crystal; case; functional; remark; Nd incorporation energy from hexagonal Nd2O3 with monoclinic HfO2 formed [eV per Nd]; dopant-induced change in the vacuum energy difference across the slab (surface with higher E_vac before doping minus the opposite surface) [eV]
free-standing (100) slab of polar orthorhombic (Pca21) Hf0.5Zr0.5O2 with 6 cation layers; polar axis c, Hf and Zr in alternate planes, 1×2 cell, bare, doped with 2 Nd for Hf and 1 O vacancy per 51 Å² cell, dopants in the outermost cation layer at the face with the lower vacuum level before doping; LDA on r²SCAN+rVV10 geometries; "not checked against measurements; the doped film is only metastable"; -0.308; 1.63